When a two-dimensional crystal of monoclinic ZrS2I2 (C2/m, monoclinic) (2 monolayers) is calculated with r²SCAN+D3(BJ)-ATM, the electron affinity is 4.59 eV.
When a two-dimensional crystal of monoclinic TlCdFBr2 (P2_1/m, monoclinic) (1-layer) is calculated with DFT-LDA, the electron affinity is 3.19 eV.
We ran PBEsol+D3(BJ) on the monoclinic BiGaSe3(010) surface (P2_1/m, monoclinic) (d_slab = 15.6 Å) (remark: doubtful: the cells may differ in a second way, such as a distortion that only some of them made, so their differences needn't come from the stated change) and found that its electron affinity is 4.31 eV.
When the (11-20) surface of SrAlSiH (P3m1) (16.8 Å film) is calculated with HSEsol, the electron affinity is 3.23 eV.
We ran r²SCAN+D3(BJ) on the tetragonal GaAl2N3(100) surface (I-4m2, tetragonal) (d_slab = 7.8 Å) and found that its electron affinity is 3.19 eV.
Experimentally, ZnTe (F-43m) has an electron affinity of 3.5 eV (300 K). We ran HSE06 hybrid DFT on the (100) surface of ZnTe (P42/mnm) (18.5 Å film) and found that its electron affinity is 3.38 eV.
When the orthorhombic Li2TlCl3(010) surface (Immm, orthorhombic) (d_slab = 5.1 Å) is calculated with DFT (PBEsol), the electron affinity is 2.42 eV.
When the (11-20) surface of KLiHgF6 (P312) (5.4 Å film) is calculated with HSE06 hybrid DFT, the electron affinity is 7.35 eV.
We ran HSE06 hybrid DFT on the monoclinic Y2ScIn3Se6(010) surface (C2/m, monoclinic) (d_slab = 18.0 Å) and found that its electron affinity is 2.78 eV.
When the (110) surface of SrTcO3 (C2/m) (10.4 Å film) is calculated with HSE06 hybrid DFT, the electron affinity is 2.68 eV.
When a two-dimensional crystal of TiSnS3Se is calculated with r²SCAN+rVV10 (remark: doubtful), the electron affinity is 5.57 eV.
When the (10-11) surface of Pu2O2S (P-3m1) (8.8 Å film) is calculated with r2SCAN meta-GGA (remark: doubtful: the cell isn't fully relaxed), the electron affinity is 2.23 eV.
When the rhombohedral GdZnPO(11-20) surface (R-3m, rhombohedral) (d_slab = 5.8 Å) is calculated with r2SCAN meta-GGA, the electron affinity is 2.88 eV.
We ran HISS on a (010) film of MgCdHgS3 (about 8 Å thick ({100} on the underlying tetragonal axes), with Te for the outermost S) and found that its electron affinity is 3.64 eV.
We ran HISS on the tetragonal K2CdGeSe4(100) surface (I-4, tetragonal) (d_slab = 3.8 Å) and found that its electron affinity is 3.24 eV.
We ran mBEEF on the monoclinic InSbTe4(010) surface (C2/m, monoclinic) (d_slab = 4.3 Å) and found that its electron affinity is 4.23 eV.
We ran DFT (PBEsol) on the orthorhombic InAl2NP2(100) surface (Imm2, orthorhombic) (d_slab = 7.5 Å) and found that its electron affinity is 4.00 eV.
We ran r²SCAN+rVV10 on the orthorhombic ordered Sc0.6In0.2Ga0.2N(010) surface (Imm2, orthorhombic) (d_slab = 9.0 Å) and found that its electron affinity is 2.87 eV.
We ran rVV10 on a sheet of InSnSe3 (P-31m) (2 layers) and found that its electron affinity is 5.44 eV.
We ran DFT (PBEsol) on the (110) surface of LiTlZnSe2 (C2/m) (11.6 Å film) and found that its electron affinity is 3.75 eV.
We ran rev-vdW-DF2 on the tetragonal SrHN(110) surface (I4mm, tetragonal) (d_slab = 15.9 Å) and found that its electron affinity is 1.82 eV.
We ran r²SCAN+D3(BJ)-ATM on the tetragonal ordered Mg0.5Zn0.5O(100) surface (P-4m2, tetragonal) (d_slab = 14.6 Å) and found that its electron affinity is 3.41 eV.
When the alpha-uranium trioxide(10-10) surface (P-3m1, trigonal) (d_slab = 19.5 Å) is calculated with DFT (PBEsol), the electron affinity is 5.62 eV.
We ran HSE06 hybrid DFT on the orthorhombic ordered Cd0.2Hg0.8S0.2Se0.8(010) surface (Imm2, orthorhombic) (d_slab = 8.6 Å) and found that its electron affinity is 4.53 eV.